Calculated properties

[r²SCAN] Au2NiFe in P4mm: states at Fermi level with spin-orbit coupling = 0.45 per eV per atom